First-principles data

[DFT (r2SCAN)] Pd4BaSi12 (#204): cell volume per atom = 18 Å³/atom
[r2SCAN+rVV10] CdBi2F12 (#2): 2p orbital population per F atom (occupied states) = 5.6, mean energy of the filled fluorine 2p states measured from the valence band edge = -1.22 eV
[r2SCAN+rVV10] ordered La2Se2.5S0.5 (#71): energy separation between the two highest valence bands = 0.02 eV
[DFT (r2SCAN)] GaAu2BaSi (#129): compression modulus = 79 GPa
[DFT (r2SCAN)] W4Mo (I4/m): average net Bader charge per W atom = -0.03 e, average net Bader charge per Mo atom = 0.13 e
[DFT (r2SCAN)] Al2ZnZr3 (#123): elastic constant C11 = 132 GPa, elastic constant C12 = 101 GPa, elastic constant C13 = 91.3 GPa, elastic constant C33 = 142 GPa, elastic constant C44 = 92.2 GPa, elastic constant C66 = 35.9 GPa
[DFT (r2SCAN)] Sr7Ni (C2/c): elastic constant C46 = 0.7 GPa
[r2SCAN+U+rVV10] MnSr2Cl6 (#14): calculated band gap E_g = 4.4 eV
[r2SCAN + SOC] PdRb2Se16 (#117): valence-band spin splitting Δ_v = 0.00 meV, conduction-electron spin splitting = 0.00 meV
[hybrid DFT (HSE06)] Lu2Ti2O7 (C2/m): calculated min. direct gap = 5.60 eV, calculated band gap including spin-orbit coupling = 5.54 eV, calculated smallest same-k valence-to-conduction gap with SOC = 5.58 eV
[DFT (r2SCAN)] TiCuZn2 (F-43m): 3d orbital population per Ti atom (occupied states) = 3.4, normalized first moment of the occupied Ti 3d projected density of states about E_F = -2.06 eV, 3d orbital population per Cu atom (occupied states) = 9.7, normalized first moment of the occupied Cu 3d projected density of states about E_F = -3.76 eV, 3d orbital population per Zn atom (occupied states) = 9.9, normalized first moment of the occupied Zn 3d projected density of states about E_F = -7.87 eV
[r2SCAN+rVV10] EuCl3 (europium(III) chloride) (#11): elastic constant C44 = 27.8 GPa, elastic constant C55 = 15.2 GPa, elastic constant C66 = 28.1 GPa, elastic constant C15 = 0.2 GPa, elastic constant C25 = 1.7 GPa, elastic constant C35 = 1.5 GPa
[DFT (r2SCAN)] Ga4Ru3Co (#123): compression modulus = 207 GPa
[DFT (r2SCAN)] Pd3Ni8Fe (#6): electronic DOS at the Fermi energy = 0.92 per eV per atom
[r2SCAN+U] NaMgFeS3O12 (#148): average net Bader charge per Na atom = 0.91 e, average net Bader charge per Mg atom = 1.80 e, average net Bader charge per Fe atom = 2.09 e, average net Bader charge per S atom = 4.15 e, average net Bader charge per O atom = -1.44 e
[r2SCAN+rVV10] ZrK2I6 (#148): m* of holes parallel to the (001) plane = 1.9 m_e, m*_h,∥c = 0.50 m_e
[r2SCAN+U shifted to the HSE06 gap] Li4CoF6 (Cmcm): E_onset (direct absorption, α = 1/μm) = 5.64 eV, calculated onset–gap separation (E_onset − E_gap) = 0.33 eV, E_onset (direct absorption, α = 10/μm) = 8.31 eV, 589 nm absorption coefficient due to k-conserving transitions = 0.00 per μm, ideal PCE at 0.5 μm absorber thickness (direct transitions only) = 0.0 %
[DFT (r2SCAN)] Sn2Ru2La2N (#12): Fermi-level density of states g(E_F) in the presence of SOC = 0.50 per eV per atom
[hybrid DFT (HSE06)] PdFeOTe (#129): calculated band gap E_g = 0.0 eV
[r2SCAN+rVV10] Tl2Po3 (C2/c): nearest-neighbour spacing d(Po–Po) = 3.06 Å, shortest Tl–Po bond length = 3.49 Å
[DFT (r2SCAN)] YLiO2 (#62): calculated band gap E_g = 5.3 eV
[hybrid DFT (HSE06)] PdMoN4H12O4 (#141): calculated band gap E_g = 5.1 eV
[DFT (r2SCAN)] Ni2Hf4SbAs (#6): average net Bader charge per Hf atom = 1.48 e, average net Bader charge per Ni atom = -1.50 e, average net Bader charge per Sb atom = -1.36 e, average net Bader charge per As atom = -1.57 e
[DFT (r2SCAN)] IrCaGe2 (#71): spectral width of the indefinite-permittivity range = 0.00 eV, average imaginary part of the interband relative permittivity (800–2500 nm) = 28